Computed values

TaNbMoRh (F-43m, cubic), neutral Mo on the Ta site (MoTa), supercell size: 32 atoms by HSE12 -> DOS within ~0.4 eV of E_F 0.598 states/eV per atom
FeSn2 (I4/mcm, tetragonal), Ti-on-Fe substitution (TiFe), 12.5% Ti substitution by vdW-DF2 (remark: not the ground state) -> DOS within ~0.4 eV of E_F 0.610 states/eV per atom, spin polarization around the Fermi energy -22.72 %, total magnetization of the cell 10.8 Bohr magnetons, maximum local spin moment 1.933 Bohr magnetons
ScCu5 (F-43m, cubic), Mg-on-Sc substitution (MgSc), 12.5% Mg substitution by r²SCAN -> DOS within ~0.4 eV of E_F 0.507 states/eV per atom
TaW3S7Se (Pm, monoclinic) by r²SCAN -> DOS within ~0.4 eV of E_F 0.247 states/eV per atom